Calculated properties

LDA predicts that In7FeSe8 in Pm (middle dopant pair) (remark: doubtful: the moment doesn't fit the electron count, so bands are partly filled on this k-mesh) has a net spin moment of the cell of 7.534 μB and a largest spin moment on one atom of 3.037 μB.
PBEsol gives a substitutional Be atom in C in Fd-3m (1 out of 54) (remark: doubtful) a net spin moment of the cell of 0.299 μB and a largest spin moment on one atom of 0.043 μB.